MnSb<sub>2</sub>S<sub>4</sub> (P-1); rVV10 (remark: not the ground state); highest spin magnetic moment among all atomic sites 4.289 μB